Al₆CoNi₂ [P3̄1m, No. 162]; DFT-LDA (remark: doubtful: it includes the strain energy of another functional's geometry); energy of mixing ΔE_mix (reference states: Al₂Ni and Al₂Co, both in space group P3̄m1) 6.970 meV/atom